LAK on r²SCAN geometries run on amorphous mixed oxide of indium, gallium and zinc in the atomic proportions 1:1:2, O atom (bonded to 1 In and 3 Zn at 1.87 to 2.16 Å), sample 7, generated by quenching, no defect introduced (remark: such values missed their lab check; a learned potential made the glass) finished: ¹⁷O quadrupole coupling constant (C_Q) = 1.87 MHz
r²SCAN with semicore states run on amorphous Ga-Zn oxide (Ga:Zn = 5:1), O atom (bonded to 3 Ga at 1.84 to 1.87 Å), defect-free, quenched sample 5 (remark: such values missed their lab check; a learned potential made the glass) finished: ¹⁷O quadrupole coupling constant (C_Q) = 4.96 MHz
LAK on r²SCAN geometries run on amorphous mixed oxide of indium, gallium and zinc in the atomic proportions 1:2:1, O atom (bonded to 1 In, 1 Ga and 1 Zn; to 2 In, 1 Ga and 1 Zn without the defect; 2.78 Å from the defect) at interstitial H (charge -1; as H on metal; nearest metals Zn at 1.6 Å, Ga at 1.8 Å, Ga at 2.6 Å, Ga at 3.2 Å and In at 3.2 Å) (remark: such values missed their lab check; a learned potential made the glass; usually not the lowest form at this charge; includes a lasting rearrangement of the glass) finished: ¹⁷O quadrupole coupling constant (C_Q) = 3.53 MHz
r²SCAN run on amorphous mixed oxide of indium, gallium and zinc in the atomic proportions 1:4:1, O atom (bonded to 2 In and 1 Zn; to 2 In, 1 Ga and 1 Zn without the defect; 3.75 Å from the defect) at interstitial H (charge +1; as a hydroxyl; nearest metals Ga at 2.3 Å, In at 2.8 Å, Ga at 3.0 Å, Zn at 3.1 Å and Ga at 3.2 Å) (remark: such values missed their lab check; a learned potential made the glass; includes a lasting rearrangement of the glass; the sign means little, as η is near 1) finished: ¹⁷O quadrupole coupling constant (C_Q) = -2.27 MHz, quadrupolar asymmetry = 0.96
LAK on r²SCAN geometries run on glassy In₂O₃, O atom (bonded to 4 In; 3.16 Å from the defect) at interstitial H (charge -1; as H on metal; nearest metals In at 1.7 Å, In at 3.1 Å, In at 3.1 Å, In at 3.2 Å and In at 3.5 Å) (remark: such values missed their lab check; a learned potential made the glass; usually not the lowest form at this charge; includes a lasting rearrangement of the glass) finished: ¹⁷O quadrupole coupling constant (C_Q) = -2.15 MHz
LAK on r²SCAN geometries run on amorphous gallium-zinc oxide (1:5 Ga:Zn), O atom (bonded to 2 Ga and 1 Zn; 3.52 Å from the defect) at interstitial H (charge -1; as a hydroxyl; nearest metals Zn at 2.5 Å, Zn at 2.5 Å, Zn at 2.8 Å, Zn at 2.9 Å and Ga at 3.0 Å) (remark: such values missed their lab check; a learned potential made the glass; metals trap two of the electrons, and in HSE06 such forms are almost never as stable as charge +1; includes a lasting rearrangement of the glass) finished: ¹⁷O quadrupole coupling constant (C_Q) = 4.84 MHz
LAK on r²SCAN geometries run on amorphous In-Ga-Zn oxide (In:Ga:Zn = 1:3:6), O atom (bonded to 2 In and 2 Zn; 2.93 Å from the defect) at an O vacancy (charge +2; the missing O was bonded to 3 In and 1 Zn; nearest metals Zn at 2.4 Å, In at 2.4 Å, In at 2.5 Å, In at 2.7 Å and In at 2.9 Å) (remark: such values missed their lab check; a learned potential made the glass; includes a lasting rearrangement of the glass; the sign means little, as η is near 1) finished: ¹⁷O quadrupole coupling constant (C_Q) = -4.07 MHz
r²SCAN run on amorphous indium-zinc oxide (1:3 In:Zn), O atom (neighbours Zn at 2.01 Å (which has 4 O), Zn at 2.04 Å (3 O), Zn at 2.05 Å (4 O), Zn at 2.10 Å (4 O), Zn at 2.44 Å (5 O); 3.21 Å from the defect) at an O vacancy with one H 2.2 Å away (charge -1; as H on metal; the missing O was bonded to 1 In and 3 Zn; the metals nearest to the vacant site are Zn at 1.6 Å, In at 1.9 Å, Zn at 2.1 Å, Zn at 2.2 Å and Zn at 3.2 Å) (remark: such values missed their lab check; a learned potential made the glass; the structure isn't a minimum in HSE06; it may ionize in a larger cell; metals trap two of the electrons, and in HSE06 such forms are almost never as stable as charge +1) finished: ¹⁷O quadrupole coupling constant (C_Q) = -3.99 MHz, quadrupolar asymmetry = 0.77
r²SCAN run on amorphous gallium-zinc oxide (2:1 Ga:Zn), O atom (bonded to 2 Ga and 2 Zn; to 2 Ga and 1 Zn without the defect; 2.57 Å from the defect) at an O vacancy with one H 3.6 Å away (charge -1; as H on metal; the missing O was bonded to 2 Ga and 1 Zn; the metals nearest to the vacant site are Ga at 1.5 Å, Ga at 1.6 Å, Zn at 2.1 Å, Ga at 3.2 Å and Ga at 3.2 Å) (remark: such values missed their lab check; a learned potential made the glass; metals trap two of the electrons; includes a lasting rearrangement of the glass) finished: ¹⁷O quadrupole coupling constant (C_Q) = 4.92 MHz, quadrupolar asymmetry = 0.69
r²SCAN run on amorphous indium-gallium oxide (1:5 In:Ga), O atom (bonded to 1 In and 2 Ga; 1.76 Å from the defect) at interstitial H (charge +1; as a hydroxyl; nearest metals Ga at 2.5 Å, In at 2.6 Å, Ga at 2.6 Å, Ga at 2.7 Å and In at 2.8 Å) (remark: such values missed their lab check; a learned potential made the glass) finished: ¹⁷O quadrupole coupling constant (C_Q) = 4.88 MHz, quadrupolar asymmetry = 0.31
LAK on r²SCAN geometries run on amorphous InGaZnO4 (cooled at 3 K/ps), O atom (bonded to 1 In and 2 Ga; to 2 In and 2 Ga without the defect; 3.39 Å from the defect) at interstitial H (charge -1; as a hydroxyl; nearest metals Ga at 2.4 Å, Zn at 2.4 Å, In at 2.5 Å, In at 2.8 Å and Ga at 3.3 Å) (remark: such values missed their lab check; a learned potential made the glass; it may ionize in a larger cell; metals trap two of the electrons, and in HSE06 such forms are almost never as stable as charge +1; includes a lasting rearrangement of the glass) finished: ¹⁷O quadrupole coupling constant (C_Q) = 4.89 MHz
HSE06 on r²SCAN geometries run on amorphous In-Ga-Zn oxide (In:Ga:Zn = 1:3:2), O atom (bonded to 2 Ga and 1 Zn; 2.37 Å from the defect) at interstitial H (charge -1; as H on metal; nearest metals Ga at 1.6 Å, Zn at 1.8 Å, Ga at 3.1 Å, In at 3.2 Å and Ga at 3.3 Å) (remark: such values missed their lab check; a learned potential made the glass; usually not the lowest form at this charge) finished: ¹⁷O quadrupole coupling constant (C_Q) = 5.60 MHz
r²SCAN run on amorphous indium-gallium oxide (2:1 In:Ga), O atom (bonded to 1 In and 2 Ga; to 3 In and 1 Ga without the defect; 2.45 Å from the defect) at an O vacancy with one H 2.6 Å away (charge -1; as H on metal; the missing O was bonded to 3 In and 1 Ga; the metals nearest to the vacant site are In at 1.7 Å, Ga at 2.2 Å, In at 2.2 Å, Ga at 2.5 Å and Ga at 3.5 Å) (remark: such values missed their lab check; a learned potential made the glass; metals trap two of the electrons, and in HSE06 such forms are almost never as stable as charge +1) finished: ¹⁷O quadrupole coupling constant (C_Q) = -5.81 MHz, quadrupolar asymmetry = 0.77
HSE06 on r²SCAN geometries run on amorphous indium-gallium oxide (1:2 In:Ga), O atom (bonded to 3 In and 1 Ga; 3.72 Å from the defect) at an O vacancy holding one H (charge +1; as H on metal; the missing O was bonded to 3 Ga; nearest metals Ga at 1.9 Å, Ga at 2.3 Å, Ga at 2.7 Å, Ga at 2.9 Å and Ga at 2.9 Å) (remark: such values missed their lab check; a learned potential made the glass; the sign means little, as η is near 1) finished: ¹⁷O quadrupole coupling constant (C_Q) = 1.86 MHz
LAK on r²SCAN geometries run on glassy Ga₂O₃, O atom (bonded to 3 Ga at 1.81 to 1.97 Å) (the lower in coupling of 2 such), sample 7, generated by quenching, no defect introduced (remark: such values missed their lab check; a learned potential made the glass) finished: ¹⁷O quadrupole coupling constant (C_Q) = 4.31 MHz
HSE06 on r²SCAN geometries run on amorphous gallium-zinc oxide (1:2 Ga:Zn), O atom (bonded to 2 Ga and 1 Zn; 2.82 Å from the defect) at an O vacancy with one H 2.8 Å away (charge -1; as H on metal; the missing O was bonded to 3 Ga; the metals nearest to the vacant site are Ga at 1.5 Å, Ga at 1.6 Å, Ga at 2.5 Å, Zn at 3.3 Å and Zn at 3.7 Å) (remark: such values missed their lab check; a learned potential made the glass; metals trap two of the electrons, and in HSE06 such forms are almost never as stable as charge +1) finished: ¹⁷O quadrupole coupling constant (C_Q) = 5.55 MHz